hexagonal Laves phase FeBe2 | r2SCAN meta-GGA | mass density: 4.74 g/cc | energy relative to the most stable decomposition products: -88 meV per atom | E_coh: 4.32 eV atom⁻¹ | DOS at the Fermi level: 0.27 per eV per atom [lab value: density = 4.632 g/cm³ (X-ray density)]
Be2GeSiP4 (I-4) | r2SCAN meta-GGA | magnetization M: 0.00 μB/atom